With PBEsol, we obtain for Na2Sr2ZnHgBi2 (P-4m2) (2 + 2 superlattice) a formation energy of -0.51 eV per atom.

Calculations on gadolinium trihydride (GdH3) (#194) with r2SCAN yield a formation energy of -0.67 eV per atom.

With r2SCAN+rVV10, we obtain for TaNb3Ni4 (I4mm) a formation energy of -0.16 eV per atom.

With r2SCAN+D4, we obtain for In2BPBi2 (#119) (remark: doubtful: it includes the strain energy of another functional's geometry) a formation energy of 0.27 eV per atom.

Calculations on Hf4Ga2BC (#160) (1 + 1 superlattice) with r2SCAN+SOC yield a formation energy of -0.64 eV per atom.

With HSE06, we obtain for CdZn2BiSb (P3m1) (1 + 1 superlattice) (remark: doubtful: it includes the strain energy of another functional's geometry) a formation energy of 0.02 eV per atom.

With PBEsol, we obtain for C15 LaOs2 (Fd-3m) a formation energy of 0.02 eV per atom.

With PET-OMat-S (machine-learned potential), we obtain for ScInTe2 (#187) (4 + 4 superlattice) a formation energy of -0.76 eV per atom.